Computed values

| compound | symmetry | case | method | remark | E_form [eV] |
|---|---|---|---|---|---|
| ordered Si1.5Ge0.5C | P-4m2 | neutral C self-interstitial, 48-atom supercell, referenced to the pure elements | r²SCAN+D3(BJ)+SOC | doubtful: it includes the strain energy of another functional's geometry | 2.56 |
| MoV3Se8 | Pm | neutral vanadium monovacancy (site 1 of 3), 24-atom supercell, referenced to the pure elements | DFT-LDA | doubtful: it includes the strain energy of another functional's geometry | 3.81 |